First-principles data

At the r²SCAN level, triclinic Ra2Ru7O18 in P-1, No. 2 shows a formation enthalpy of -1.49 eV atom⁻¹.
According to r²SCAN, tetragonal Y8Ti in I4/mmm, No. 139 has a formation enthalpy of 0.14 eV atom⁻¹.
According to r²SCAN, monoclinic Na3Ce2CrS6 in C2/m, No. 12 has a formation enthalpy of -1.75 eV atom⁻¹.
According to r2SCAN+rVV10, hexagonal CsNpPo2 in P6_3/mmc, No. 194 has a formation enthalpy of -1.17 eV atom⁻¹.
According to r²SCAN, rhombohedral V3Co3Ga2 in R3m, No. 160 has a formation enthalpy of -0.24 eV atom⁻¹.
According to r²SCAN, AcAlIO6 in P312 has a formation enthalpy of -2.09 eV atom⁻¹.
According to r2SCAN+rVV10, NpSCl in Pmmn has a formation enthalpy of -2.24 eV atom⁻¹.
According to r²SCAN, tetragonal MgGaSn2 in P4/mmm, No. 123 has a formation enthalpy of 0.08 eV atom⁻¹.
At the r²SCAN level, Mn2Au8In in C2/m shows a formation enthalpy of -0.20 eV atom⁻¹.
At the r2SCAN+rVV10 level, monoclinic Cs3Pa2UAs6 in C2/m, No. 12 shows a formation enthalpy of -0.93 eV atom⁻¹.
At the r²SCAN level, orthorhombic Y2GaGe in Amm2, No. 38 shows a formation enthalpy of -0.92 eV atom⁻¹.
At the r2SCAN+U level, triclinic Tl2GaNp3O12 in P-1, No. 2 shows a formation enthalpy of -2.33 eV atom⁻¹.
According to r²SCAN, Sc6P5Cl in C2/m has a formation enthalpy of -1.75 eV atom⁻¹.
According to r²SCAN, CsAlH5As3O12 in Cc has a formation enthalpy of -1.56 eV atom⁻¹.
At the r²SCAN level, orthorhombic BiCmS3 in Pnma, No. 62 shows a formation enthalpy of -1.34 eV atom⁻¹.
According to r²SCAN, orthorhombic La2In5Ga in Amm2, No. 38 has a formation enthalpy of -0.58 eV atom⁻¹.